Simulation summary

With HSE12s+SOC, we obtain for a sheet of HfSeH2 (R-3m) (1 layer) an E_vac − E_CBM of 4.51 eV.